wurtzite GaN with Lu on 16.7% of the cation sites, (0001) film at +1% biaxial strain, one quasi-random Ga40Lu8N48 cell, lowest unconstrained path found for polarization reversal in 48 formula units by HSE06 on r2SCAN+rVV10 geometries (remark: not checked against measurements) -> switching barrier 88.2 meV per formula unit
wurtzite GaN alloyed with Be at 8.33% of the metal sites and O at 8.33% of the non-metal sites, zero stress, one Ga44Be4N44O4 SQS supercell, best unconstrained minimum-energy path found for switching 48 f.u. by HSE06 on r2SCAN+rVV10 geometries (remark: not checked against measurements) -> switching barrier 106.1 meV per formula unit
yttrium-doped ZrO2 in the polar Pca2_1 phase, Y on 6.25% of cation sites with compensating V_O on 1.56% of O sites, (111) epitaxial film, +1% biaxial strain, alloy modeled by one Zr30Y2O63 SQS, polarization reversal of 32 formula units along the lowest path found without constraints by r²SCAN (remark: not checked against measurements) -> switching barrier 20.7 meV per formula unit
lanthanum-doped wurtzite AlN (16.7% of cation sites), -3% biaxially strained (0001) film, disorder represented by a single Al40La8N48 SQS, concerted polarization flip through the flat-layered hexagonal structure by LDA (remark: not checked against measurements) -> switching barrier 499.5 meV per formula unit, energy of the reversed state relative to the start, with the dopants left in place 9.9 meV per formula unit, spontaneous polarization (half the charge switched along c) 138.1 μC/cm²
Mg/Ta co-substituted wurtzite AlN with cation-site fractions of 25% Mg and 12.5% Ta, +3% biaxially strained (0001) film, disorder represented by a single Al30Mg12Ta6N48 SQS, concerted polarization flip through the flat-layered hexagonal structure by GGA-PBEsol (remark: not checked against measurements) -> switching barrier 29.1 meV per formula unit, energy of the reversed state relative to the start, with the dopants left in place -1.5 meV per formula unit, spontaneous polarization (half the charge switched along c) 97.9 μC/cm²
polar orthorhombic (space group No. 29) ZrO2 co-substituted with Y (3.12% of cation sites) and Sc (3.12% of cation sites) plus compensating O-site vacancies (1.56% of O sites), stress-free, one Zr30YScO63 SQS, homogeneous ferroelectric reversal along the tetragonal-mediated path by GGA-PBEsol (remark: not checked against measurements) -> switching barrier 31.0 meV per formula unit, energy of the reversed state relative to the start, with the dopants left in place 7.5 meV per formula unit, spontaneous polarization (half the charge switched along c) 49.9 μC/cm²
gallium-doped wurtzite Al0.75Sc0.25N (8.33% of cation sites), (0001) epitaxial film, +2% biaxial strain, alloy modeled by one Al32Sc12Ga4N48 SQS, polarization reversal of 48 formula units along the lowest path found without constraints by r²SCAN (remark: not checked against measurements) -> switching barrier 59.7 meV per formula unit
bismuth-doped Hf0.5Zr0.5O2 in the polar Pca2_1 phase, Bi on 18.8% of cation sites with compensating V_O on 4.69% of O sites, zero stress, one Hf13Zr13Bi6O61 SQS supercell, best unconstrained minimum-energy path found for switching 32 f.u. by r2SCAN+rVV10 (remark: not checked against measurements) -> switching barrier 47.3 meV per formula unit
strontium-doped wurtzite ZnO (25% of cation sites), zero stress, one Zn36Sr12O48 SQS supercell, best unconstrained minimum-energy path found for switching 48 f.u. by GGA-PBEsol (remark: not checked against measurements) -> switching barrier 32.9 meV per formula unit
polar orthorhombic (Pca21) Hf0.5Zr0.5O2 with Al on 6.25% of the cation sites and compensating vacancies on 1.56% of the O sites, (001) film at -2% biaxial strain, one quasi-random Hf15Zr15Al2O63 cell, uniform polarization reversal with oxygen crossing the cation planes, through Pbcm by r2SCAN+rVV10 (remark: not checked against measurements) -> switching barrier 122.0 meV per formula unit, energy of the reversed state relative to the start, with the dopants left in place 14.5 meV per formula unit, spontaneous polarization (half the charge switched along c) 70.8 μC/cm²
Pca2₁ HfO2, (011) film, 0% biaxial strain, homogeneous switching via Pbcm with O crossing the cation planes by GGA-PBEsol (remark: not checked against measurements) -> switching barrier 173.0 meV per formula unit, spontaneous polarization (half the charge switched along c) 67.7 μC/cm²
In,Ta-codoped polar orthorhombic ZrO2 (Pca2₁) with 3.12% In and 3.12% Ta on the cation sites, stress-free, one Zr30InTaO64 SQS, homogeneous ferroelectric reversal along the tetragonal-mediated path by HSE06 on r2SCAN+rVV10 geometries (remark: not checked against measurements) -> switching barrier 40.5 meV per formula unit